Simulation summary

## c-Si, manganese interstitial (Mn_i), charge +2, spin 5/2, about Td symmetry, nucleus: Si with 4 Si at 2.35 to 2.43 Å and 1 Mn at 2.48 Å, 2.48 Å from the atom with the most spin, mean of 4 alike
DD-PBE0 on HSE06 geometries results
remark: the isotropic part lacks core polarization
isotropic HFCC of ²⁹Si: 3.81 MHz
²⁹Si anisotropic HFCC A_aniso (A∥ = A_iso + 2A_aniso): 1.16 MHz

## the fcc Ir(111) / 2 atomic planes of rock-salt TiN(001) / fcc Ir(111) junction, listed from the bottom up, matched at 16:11:16 surface cells, strained by up to 2.4%, each crystal's close-packed rows turned from the last one's by 4° then 4°, the two leads twinned
LAK + Landauer transport results
remark: the same calculation in r2SCAN missed its lab check on sharp joins of pure metals; an idealized interface
area-normalized resistance: 2.63 fΩ m²
R̄: 83.1 %
Landauer G/A: 0.3162 ×10¹⁵ S/m²

## GaN (wurtzite), Ca content 25% and Si content 25% of cation sites, zero stress, single Ga24Ca12Si12N48 SQS, homogeneous polarization switching via the nonpolar h-BN-like phase
DFT-LDA results
remark: the same calculation in r2SCAN+rVV10 missed its lab check; real films switch at far lower fields
intrinsic coercive field from max. dE/dP along the path, forward switching: 37.1 MV/cm
intrinsic coercive field from the maximum slope of the switching path, backward: 44.4 MV/cm

## H-covered GaN(0001), reaction GaCl3(g) + H* → GaCl2* + HCl(g) (exchange with a surface group; the molecule's Cl atom bonds to the surface group's H atom, and the rest of the molecule stays on the surface) at a surface Ga atom, H on three top atoms in four, 1.05 nm² cell
HSE06-D3(BJ)//r²SCAN+rVV10 results
remark: not checked against measurements
adsorption energy prior to reaction, negative for binding: -1.83 eV
reaction energy after desorption of the gaseous product, relative to the separated reactants: -1.17 eV
energy of reaction from isolated reactants to adsorbed products, before any product desorbs: -1.43 eV
E_des of the gaseous product: 0.26 eV

## Ag2Sc [I4/mmm, no. 139], relaxed using the r2SCAN functional
r²SCAN + Boltzmann transport with a constant mean free path results
remark: this method missed its lab check; the mean Hall coefficient's sign depends on the scattering that is assumed
low-field Hall coefficient R0 for H ∥ a at T = 295 K: -1.55 ×10⁻¹⁰ m³/C
normal Hall coefficient at 295 K in a weak magnetic field parallel to c (negative for n-type conduction): 3.20 ×10⁻¹⁰ m³/C
ordinary Hall coefficient R0 in the weak-field limit at 295 K, averaged over directions (negative for electron-like carriers): 0.031 ×10⁻¹⁰ m³/C

## entrance-channel complex of the gas-phase SiHCl3 + HN(CH3)2 → SiCl3N(CH3)2 + H2 protolysis, singlet state
ωB97X-D3(BJ) results
scissile Si–H bond distance: 1.47 Å
Mayer bond order of the Si–H bond broken in the reaction: 0.92
scissile H–N bond distance: 1.02 Å
Mayer bond order of the H–N bond broken in the reaction: 0.94
distance between the Si and N atoms that become bonded in the reaction: 2.17 Å
Si-N MBO (bond formed on reaction): 0.49

## bare Mo(110) surface, C atom (in C2H6Ga; bonded to 3 H and Ga) of the adsorbed product of the step GaMe3 → GaMe2* + Me*, adsorbate coverage of 0.89 per nm²
r²SCAN ΔSCF on r²SCAN+rVV10 geometries results
remark: its lab check passed, but had no case like this; the product may have lower forms
C 1s core-level binding energy (CLBE, Fermi-level reference, aligned to one measured peak): 283.44 eV

## amorphous InGaZnO4, Zn atom (bonded to 4 O at 1.92 to 2.00 Å), defect-free, quenched sample 1
r2SCAN meta-GGA results
remark: such values missed their lab check; a learned potential made the glass
⁶⁷Zn quadrupolar coupling constant C_Q: 29.9 MHz
ηQ: 0.28

## interstitial O2 in a-In2O3, at a site beside a void where it rests at charge 0 as a triplet O2 molecule, with O bonded to In at 2.62 Å, In at 2.64 Å, and O bonded to no metal, Fermi level at the conduction band minimum, against O2 gas
DD-PBE0 results
remark: a learned potential made the glass; not checked against measurements, and a related check on crystals missed; without dispersion; one site in one model
ΔEf (charge 0): 1.42 eV
ΔEf (charge -1): 0.71 eV
ΔEf (charge -2): 0.45 eV

## TaAs [I4_1md, no. 109], free-standing (001) slab, 1.76 nm thick,, 12-atomic-layer slab, asymmetrically terminated with tantalum on top, at 300 K, conduction along the high-conductance in-plane <100> axis
PBEsol on rescaled r²SCAN geometries results
remark: not checked against measurements
G_ball/W: 8.15 G₀/nm
ballistic electrical conductance divided by cross-section area: 0.361 ×10¹⁵ S/m²
Sharvin conductance per unit area relative to the bulk value: 8.91
relative conductivity σ/σ_bulk (constant-τ approximation, same τ for both): 6.00
majority-spin fraction of the ballistic conductance: 51 %

## CHNHC(ads) → CHNC(ads) + H(ads) on the Ru(10-11) surface
RPBE//rev-vdW-DF2 results
activation energy (Ea) relative to the adsorbed reactant state: 1.11 eV

## reaction H2O* + O* → 2 OH* on Sc/Si-terminated ScSi(010) (axes c < a < b)
harmonic transition-state theory on r²SCAN+rVV10//rev-vdW-DF2 results
remark: the same calculation in rev-vdW-DF2 missed its lab check on barriers
log10 of the reverse rate coefficient in s⁻¹ per surface site at 300 °C, for unit coverages of the reacting species: 2.4

## GaSb [F-43m, no. 216], substitutional B solute on the Ga site at a coherent (111) twin boundary, rotation-type twin, total supercell charge 0
PBEsol on r²SCAN geometries results
remark: not checked against measurements
segregation energy at the site closest to the fault plane (negative = bound): 0.030 eV
ΔE_seg (most favorable site near the fault, negative = segregation favored): -0.014 eV

## columnar-ordered Sc-substituted wurtzite GaN (Sc on 50% of cation sites, filled columns parallel to the c axis), Ga24Sc24N48 supercell, zero stress, monodomain
r²SCAN+rVV10 results
remark: not checked against measurements
piezoelectric coefficient e33: 2.36 C/m2
piezoelectric coefficient e31: -0.60 C/m2
piezoelectric coefficient e15: -0.21 C/m2
piezoelectric modulus e31,f of a laterally clamped film: -2.34 C/m2

## clean (100) surface of TiN, C atom (in C2F3O2; bonded to 3 F and C) of reacted CF3COOH (split into C2F3O2 (on Ti) and H (on N)), adsorbate coverage of 0.86 per nm²
r²SCAN on r²SCAN+rVV10 geometries results
remark: other products may be lower; a charge-transfer final state, so the main line may lie higher
Q_Bader of C (final state, incl. core-hole charge): 0.81 e
number of electrons gained by the adsorbate on core-hole formation from Bader analysis, which overestimates the charge transfer: 0.83

## reaction Al(hfac)* → Al* + hfac* on Rh(111), hfac: hexafluoroacetylacetonate
harmonic transition-state theory on RPBE//rev-vdW-DF2 results
log10(kf/s⁻¹) at 200 °C: -3.6
log10(kf/s⁻¹) at 300 °C: -0.7
log10(kf/s⁻¹) at 400 °C: 1.3
log10 of the reverse rate coefficient in s⁻¹ per surface site at 300 °C, for unit coverages of the reacting species: 10.5